Calculated properties

formula  space group  case  method  result
Mg$_2$Ag$_3$In  Cmmm  -  r2SCAN+SOC  average DOS within approximately ±0.4 eV of the Fermi level 0.210 states/eV per atom
GeSi$_{12}$C$_3$  P1  neutral Si vacancy (site 9 of 12), calculated in a cell of 32 atoms  LDA  average DOS within approximately ±0.4 eV of the Fermi level 0.182 states/eV per atom
MnPt$_2$Ni$_5$  Pmmm  neutral Pt on the Mn site, calculated in a cell of 32 atoms  r²SCAN  average DOS within approximately ±0.4 eV of the Fermi level 0.953 states/eV per atom; spin polarization around the Fermi energy -60.36 %; M$_{tot}$ per cell 30.98 μB; largest atomic spin magnetic moment 3.900 μB
Pd12Au3Sb  P4/mmm  neutral Pd vacancy (site 4 of 5), 32-atom cell  r²SCAN  average DOS within approximately ±0.4 eV of the Fermi level 0.993 states/eV per atom